formula, space group, method, excess of the least direct gap over the band gap by DD-r2SCANH [eV]
Na2InAlTe4, I-4, DD-r²SCANH with spin-orbit coupling, 0.00
Sr3Al3Ge2SbO14, P321, DD-r²SCANH with spin-orbit coupling, 0.09
orthorhombic MgSiO3 perovskite, -, DD-r²SCANH, 0.07
Li2 Mg2 O13 Si5, P-1, DD-r²SCANH, 0.02
Mg2GaPN4, Pmn21, DD-r²SCANH with spin-orbit coupling, 0.00
orthorhombic LaYO3, -, DD-r²SCANH with spin-orbit coupling, 0.02
sulvanite Cu3NbSe4, -, DD-r²SCANH with spin-orbit coupling, 0.50
orthorhombic Zr3N4, -, DD-r²SCANH with spin-orbit coupling, 0.04
AgMg2GaTe4, I-42m, DD-r²SCANH with spin-orbit coupling, 0.00
barium oxide (BaO2), Pa-3, DD-r²SCANH with spin-orbit coupling, 0.00
stannite-type Cu2CdSiTe4, -, DD-r²SCANH with spin-orbit coupling, 0.04
As1 Co1 S1, P213, DD-r²SCANH with spin-orbit coupling, 0.33
magnesium cadmium oxide (Mg2CdO3), P-3m1, DD-r²SCANH with spin-orbit coupling, 0.18
barium cadmium tantalum oxide (Ba3CdTa2O9), P-3m1, DD-r²SCANH with spin-orbit coupling, 0.13
Ag1 Cu1 Ga2 Se2 Te2, C2, DD-r²SCANH with spin-orbit coupling, 0.00
O2 Sc2 Se1, P-3m1, DD-r²SCANH with spin-orbit coupling, 0.90